First-principles data

beta-Al<sub>2</sub>TiO<sub>5</sub>, nickel atom occupying an aluminum lattice site, dopant: Ni, 8.33% by DD-RSH-CAM → net magnetic moment of the simulation cell (spin only) 1 μB
3R-MoS2 (R3m), Bi substituting for Mo, 1 in 12 by rVV10 → calculated HOMO-LUMO energy gap ΔE<sub>HL</sub> 0.000 eV
Ti5Mn3In (Imm2) by MACE-MPA-0 (machine-learned potential) → G<sub>VRH</sub> 54.82 GPa, Hill-averaged Young's modulus 141.3 GPa, highest Gamma-point phonon wavenumber of the calculated cell 255.9 cm⁻¹, polycrystalline Poisson's ratio ν (Hill average) 0.288, longitudinal sound velocity v<sub>l</sub> (polycrystalline) 5.378 km s⁻¹, aggregate shear-wave velocity V<sub>S</sub> 2.933 km s⁻¹
Sr<sub>2</sub>Y<sub>2</sub>O<sub>5</sub> (C2/m) by DFT-r2SCAN → V/N 16.1 Å3/atom